Crystal, System, Method, Remark, Result
Zn2SnO4 (P4122) with Zr on 6.25% of the Zn sites (1.5×10²¹ cm⁻³), "periodic array of neutral dopants, site beside 6 O, at the undoped r2SCAN lattice, site symmetry 2, no spin-orbit coupling", DFT-r2SCAN, "not checked against measurements; another form is close in energy, and other methods may prefer it", "ΔE_VBM (doped minus undoped, host cores aligned) -0.099 eV; unfolded weight at the valence band edge Ev 84 %; Zr-projected weight of the valence-band edge 0.2 %; ΔEC on doping (host-core aligned) -0.076 eV; Bloch character retained by the conduction band edge 97 %; zirconium character of the conduction band edge 1.0 %"
P63mc phase of GaN incorporating 2.7×10²¹ Hf atoms per cm³ in place of 6.25% of its Ga atoms, "periodic dopants in the neutral charge state, lattice vectors of the r2SCAN-relaxed undoped host, spin-orbit effects omitted", DFT-r2SCAN, not checked against measurements, "ΔE_VBM (doped minus undoped, host cores aligned) -0.120 eV; unfolded weight at the valence band edge Ev 82 %; Hf-projected weight of the valence-band edge 0.5 %; ΔEC on doping (host-core aligned) -0.066 eV; Bloch character retained by the conduction band edge 97 %; hafnium character of the conduction band edge 1.2 %"
Sb-doped 2H-WS₂ (P63/mmc) with 1% of S sites substituted (3.7×10²⁰ cm⁻³), "ordered uncharged dopants in a bulk layered crystal, r2SCAN+rVV10-optimized lattice of the undoped material, spin-orbit effects ignored", TASK on r2SCAN+rVV10 geometries, not checked against measurements, "ΔE_VBM (doped minus undoped, host cores aligned) 0.049 eV; unfolded weight at the valence band edge Ev 97 %; Sb-projected weight of the valence-band edge 1.5 %; ΔEC on doping (host-core aligned) 0.002 eV; Bloch character retained by the conduction band edge 98 %; antimony character of the conduction band edge 0.3 %"
InGaZnO₄ (space group R3m) with 1% F substitution on the O sublattice (4.9×10²⁰ cm⁻³), "layered host with Ga and Zn in separate planes, neutral periodic dopants, site surrounded by 1 Ga and 3 Zn, undoped r2SCAN lattice kept, Wyckoff site symmetry 3m, no SOC", TASK on r2SCAN geometries, "not checked against measurements; another form is close in energy, and other methods may prefer it", "ΔE_VBM (doped minus undoped, host cores aligned) -0.033 eV; unfolded weight at the valence band edge Ev 92 %; F-projected weight of the valence-band edge 0.1 %; ΔEC on doping (host-core aligned) -0.052 eV; Bloch character retained by the conduction band edge 99 %; fluorine character of the conduction band edge 0.1 %"
Zn-site-doped ZnSe (F-43m) with 3.4×10²⁰ Li atoms per cm³ (1.56% of that sublattice), "periodic dopants in the neutral charge state, lattice vectors of the r2SCAN-relaxed undoped host, spin-orbit effects omitted", LAK on r2SCAN geometries, not checked against measurements, "ΔE_VBM (doped minus undoped, host cores aligned) 0.035 eV; unfolded weight at the valence band edge Ev 97 %; Li-projected weight of the valence-band edge 0.3 %; ΔEC on doping (host-core aligned) 0.049 eV; Bloch character retained by the conduction band edge 98 %; lithium character of the conduction band edge 0.1 %"
"Se-doped InN (P63mc, 1.39% of N sites substituted, 4.5×10²⁰ cm⁻³)", "periodic dopants in the neutral charge state, lattice vectors of the r2SCAN-relaxed undoped host, spin-orbit effects omitted", LAK on r2SCAN geometries, not checked against measurements, "ΔE_VBM (doped minus undoped, host cores aligned) -0.020 eV; unfolded weight at the valence band edge Ev 99 %; Se-projected weight of the valence-band edge 0.4 %; ΔEC on doping (host-core aligned) -0.004 eV; Bloch character retained by the conduction band edge 99 %; selenium character of the conduction band edge 0.4 %"
As-site-doped AlAs (F-43m) with 6.8×10²⁰ O atoms per cm³ (3.12% of that sublattice), "periodic doping, neutral charge state, lattice vectors held at pristine r2SCAN values, 3m symmetry at the dopant, SOC off", DFT-r2SCAN, not checked against measurements, "ΔE_VBM (doped minus undoped, host cores aligned) -0.029 eV; unfolded weight at the valence band edge Ev 89 %; O-projected weight of the valence-band edge 0.6 %; valence band edge spin splitting (minority minus majority) 0.012 eV; ΔEC on doping (host-core aligned) 0.057 eV; Bloch character retained by the conduction band edge 89 %"
"Cd-doped SiGe (F-43m, 6.25% of Si sites substituted, 1.5×10²¹ cm⁻³)", "ordered alloy, periodically repeated neutral dopants, lattice constants fixed at the undoped r2SCAN values, no SOC", DFT-r2SCAN, not checked against measurements, "ΔE_VBM (doped minus undoped, host cores aligned) 0.506 eV; unfolded weight at the valence band edge Ev 71 %; Cd-projected weight of the valence-band edge 9.9 %; ΔEC on doping (host-core aligned) 0.160 eV; Bloch character retained by the conduction band edge 94 %; cadmium character of the conduction band edge 2.3 %"